Simulation summary

(110) surface of germanium with every outermost atom terminated by a single hydrogen atom, etch step (*Ge)(*GeH)2GeBr + HF(g) → (*Ge)(*GeH)GeBrF + *GeH2 (HF breaking the Ge-Ge chain bond), periodic slab with a lateral area of 1.36 nm²
functional: transition-state theory on rev-vdW-DF2//r2SCAN+rVV10
remark: r2SCAN+rVV10 missed its lab check on barriers
log10(r/s⁻¹) for barrier crossing per vacant site from the gas at 1 Torr and 25 °C: -29.3
log10(r/s⁻¹) for barrier crossing per vacant site from the gas at 1 Torr and 250 °C: -15.4
log10(r/s⁻¹) for barrier crossing per vacant site from the gas at 1 Torr and 600 °C: -7.8
log₁₀ of the surface reaction rate constant k (s⁻¹) from the adsorbed state at 25 °C: -24.1
log₁₀ of the surface reaction rate constant k (s⁻¹) from the adsorbed state at 250 °C: -8.6

amorphous SiO2 with 4.1 F per nm², etch step (*O)2SiF2 + ClF3(g) → (*O)SiF3 + *OClF2 (ClF3 breaking the Si-O back bond; once the site has reacted with 1 HF), at the Si that starts bonded to F at 1.56, F at 1.57, O at 1.60 and O at 1.60 Å, whose 1.60 Å bond breaks, 1.45 nm² cell
functional: transition-state theory on HSE06-D3(BJ)//r2SCAN+rVV10 with a ωB97M-V cluster correction
remark: r2SCAN+rVV10 missed its lab check on barriers; a lower path may exist; one patch of a glass that a learned potential made; one site of one small amorphous model; the surface is metastable, as it has a lower form
log10(r/s⁻¹) for barrier crossing per vacant site from the gas at 1 Torr and 25 °C: -9.3
log10(r/s⁻¹) for barrier crossing per vacant site from the gas at 1 Torr and 250 °C: -5.2
log10(r/s⁻¹) for barrier crossing per vacant site from the gas at 1 Torr and 600 °C: -2.8
log₁₀ of the surface reaction rate constant k (s⁻¹) from the adsorbed state at 25 °C: -2.1
log₁₀ of the surface reaction rate constant k (s⁻¹) from the adsorbed state at 250 °C: 3.7
log₁₀ of the surface reaction rate constant k (s⁻¹) from the adsorbed state at 600 °C: 6.7

hydrogen-passivated silicon (111) surface, reaction Ga(CH3)3(g) + H* → Ga(CH3)2* + CH4(g) (exchange with a surface group; the two bonds swap partners) at a surface Si atom, 1.15 nm² slab cell
functional: transition-state theory on HSE06-D3(BJ)//r2SCAN+rVV10
remark: not checked against measurements
log10(rate/s⁻¹) per free site from the gas at 1 Torr, 400 °C: -5.6
log10(rate/s⁻¹) per free site from the gas at 1 Torr, 600 °C: -4.2
log10(rate/s⁻¹) per free site from the gas at 1 Torr, 800 °C: -3.3
log10(rate/s⁻¹) per free site from the gas at 1 Torr, 1000 °C: -2.7
log10 k (s⁻¹) for barrier crossing from the adsorbed state, 400 °C: 2.9
log10 k (s⁻¹) for barrier crossing from the adsorbed state, 600 °C: 4.9

β-phase Si3N4 (0001) surface functionalized with NH2 at 6.0 groups/nm² and NH at 6.0 groups/nm², etch step (*N)SiF3 + H2S(g) → *NH + SiF3(SH)(g) (H2S breaking the last Si-N back bond; once the site has reacted with 2 HF; the site also has a dative bond), periodic slab with a lateral area of 1.50 nm²
functional: transition-state theory on HSE06-D3(BJ)//r2SCAN+rVV10 with a CCSD(T) cluster correction
remark: r2SCAN+rVV10 missed its lab check on barriers; other bonds change too; the reference surface relaxed to a lower form
log10(r/s⁻¹) for barrier crossing per vacant site from the gas at 1 Torr and 25 °C: -15.9
log10(r/s⁻¹) for barrier crossing per vacant site from the gas at 1 Torr and 250 °C: -8.2
log10(r/s⁻¹) for barrier crossing per vacant site from the gas at 1 Torr and 600 °C: -3.9
log₁₀ of the surface reaction rate constant k (s⁻¹) from the adsorbed state at 25 °C: -11.1
log₁₀ of the surface reaction rate constant k (s⁻¹) from the adsorbed state at 250 °C: -1.3
log₁₀ of the surface reaction rate constant k (s⁻¹) from the adsorbed state at 600 °C: 3.9

Si0.5Ge0.5(100)-(2×1), with one F on each dimer atom, etch step F2(g) → F (on a further Si) + F (on the site's own Si), with the surface's Ge-Si and Si-Ge parted (the first reaction of F2 near the Si-Si back bond of (*Ge)(*Si)SiF2; once the site has reacted with 1 F2), at a site with one Si that starts bonded to F at 1.59, F at 1.59, Si at 2.34 and Ge at 2.38 Å, 1.22 nm² cell
functional: transition-state theory on r2SCAN+rVV10
remark: this method missed its lab check on barriers; another bond may react more easily; one random arrangement of the alloy; the saddle may be that of another motion
log10(r/s⁻¹) for barrier crossing per vacant site from the gas at 1 Torr and 250 °C: 4.5
log10(r/s⁻¹) for barrier crossing per vacant site from the gas at 1 Torr and 600 °C: 4.3

amorphous HfO2 with 6.7 OH per nm², reaction O-TiCl3* + H2O → O-TiCl2(OH)* + HCl (co-reactant's ligand exchange; following O-H* + TiCl4 → O-TiCl3* + HCl; the grafted Ti is bonded to one O and one OH of the surface), 1.19 nm² cell
functional: transition-state theory on rev-vdW-DF2//r2SCAN+rVV10
remark: r2SCAN+rVV10 missed its lab check on barriers; one patch of a glass that a learned potential made; the products lie above the transition state
log10(r/s⁻¹) per free site from the gas at 1 Torr and 100 °C: 3.3
log10(r/s⁻¹) per free site from the gas at 1 Torr and 200 °C: 3.0
log10(r/s⁻¹) per free site from the gas at 1 Torr and 300 °C: 2.9
log10(r/s⁻¹) per free site from the gas at 1 Torr and 400 °C: 2.8
log10 k for the surface reaction of the adsorbed reactant (k in s⁻¹, 100 °C): 6.5
log10 k for the surface reaction of the adsorbed reactant (k in s⁻¹, 200 °C): 7.7

hydroxylated rutile SnO2(110) with 4.7 terminal and 4.7 bridging OH groups per nm², reaction O-H* + SnCl2 → O-SnCl* + HCl (first ligand exchange), 1.29 nm² slab cell
functional: transition-state theory on RPBE//r2SCAN+rVV10
remark: r2SCAN+rVV10 missed its lab check on barriers; a lower path may exist; sensitive to the slab's thickness
log10(rate/s⁻¹) per free site from the gas at 1 Torr, 300 °C: -4.4
log10(rate/s⁻¹) per free site from the gas at 1 Torr, 400 °C: -3.6

fluorinated α-Al2O3(0001), with 15.3 F per nm², ligand transfer F* + SnCl4 → Cl* + SnFCl3, which hands Cl to a top Al atom (originally bonded to 3 O and 3 F), 1.37 nm² cell
functional: transition-state theory on RPBE//r2SCAN+rVV10
remark: r2SCAN+rVV10 missed its lab check on barriers; a lower path may exist; a surface atom is also pulled from its site
log10(rate/s⁻¹) per free site, from the gas at 1 Torr and 150 °C: -27.7
log10(rate/s⁻¹) per free site, from the gas at 1 Torr and 250 °C: -22.0
log10(rate/s⁻¹) per free site, from the gas at 1 Torr and 350 °C: -18.2

otherwise uncovered (10-10) GaN at a lateral lattice strain of +1.5%, reaction NH3(g) + CH3* → NH2* + CH4(g) (exchange with a surface group; the molecule's H atom bonds to the surface group's C atom, and the rest of the molecule stays on the surface) at a surface Ga atom, adjacent N-H group, surface supercell of 1.35 nm²
functional: transition-state theory on rev-vdW-DF2//r2SCAN+rVV10
remark: not checked against measurements
log10(rate/s⁻¹) per free site from the gas at 1 Torr, 700 °C: 1.5
log10(rate/s⁻¹) per free site from the gas at 1 Torr, 900 °C: 1.6
log10(rate/s⁻¹) per free site from the gas at 1 Torr, 1100 °C: 1.7
log10 k (s⁻¹) for barrier crossing from the adsorbed state, 700 °C: 5.6
log10 k (s⁻¹) for barrier crossing from the adsorbed state, 900 °C: 6.9
log10 k (s⁻¹) for barrier crossing from the adsorbed state, 1100 °C: 7.8